Compound, Symmetry, System, Functional, Remark, Work function φ [eV]
MgLa2Co2, "Immm, orthorhombic", "(010) face, 11.4-Å-thick slab", GGA-PBEsol, -, 3.4
Pt7Sn3, "C2/m, monoclinic", "(100) face, 7.6-Å-thick slab", r²SCAN, -, 4.6
SrMgZn, -, "slab model of the (001) surface, around 8 Å in thickness, indices relative to the ordered structure's axes", vdW-DF-cx, -, 0.8
Pd8Al2Sb, "C2/m, monoclinic", "(100) face, 13.2-Å-thick slab", GGA-PBEsol, -, 4.6
Hf6PdGa2, "P-62m, hexagonal", "(10-10) face, 6.7-Å-thick slab", HSE, -, 4.1
Pd4Au4Ag, "I4/mmm, tetragonal", "(100) face, 16.9-Å-thick slab", mBEEF, -, 5.1
Y3RuAl3Sn2, P-62m, "(10-10) surface, 6.2 Å film", vdW-DF2, -, 3.4
Ag4Cu3, "C2/m, monoclinic", "(110) face, 10.9-Å-thick slab", DFT-LDA, -, 4.7
VNi5, "C2/m, monoclinic", "(110) face, 12.5-Å-thick slab", DFT-LDA, -, 4.7
Hf2Ir, "I4/mmm, tetragonal", "(001) face, 15.6-Å-thick slab", GGA-PBEsol, -, 4.3
FePt2, "I4_1/amd, tetragonal", "(001) face, 5.7-Å-thick slab", HISS, -, 5.1
Ti4In, -, "slab model of the (010) surface, t_film ≈ 8 Å, surface ∥ parent {001}_tet", HSE, "doubtful: the cells may be in different spin or electronic states, so their differences needn't come from the stated change", 3.6
Mn3B2, "P4/mbm, tetragonal", "(101) face, 7.7-Å-thick slab", HISS, doubtful, 4.1
PdNiSn2, "P-3m1, trigonal", "(11-20) face, 8.0-Å-thick slab", r²SCAN, -, 4.5
MgZrPd2, -, "slab model of the (110) surface, approx. thickness 9 Å, Zn instead of the outermost Mg", HSE, -, 4.1
FeB-type ZrSi, -, "(110) face, 9.9-Å-thick slab", DFT-LDA, -, 4.2